Computed values

## (101)-oriented α-cristobalite SiO₂ with a single-silanol surface concentration of 4.9 × 10¹⁴ cm⁻², N atom (bonded to 3 C and Al) of intact adsorbed AlH3(NEtMe2), coverage 0.61 per nm²
PBEsol ΔSCF on r2SCAN+rVV10 geometries results
remark: not checked against measurements
core-level N 1s binding-energy shift (relative to N bonded to 3 C and Al in gaseous AlH3(NEtMe2)): -0.52 eV

## β-Si₃N₄, Ge–vacancy defect pair (Ge_Si–V_N), charge +1, on the N site with 3 Si at 1.73 to 1.74 Å, atom: N with 2 Si at 1.71 to 1.74 Å and 1 Ge at 1.89 Å, 1.9 Å from the defect
PBEsol ΔSCF on r2SCAN geometries results
remark: such values missed their lab check
N 1s XPS chemical shift vs. the equivalent site in the defect-free crystal: 0.10 eV
N 1s core-level binding energy shift relative to the average over N sites in the perfect crystal: 0.20 eV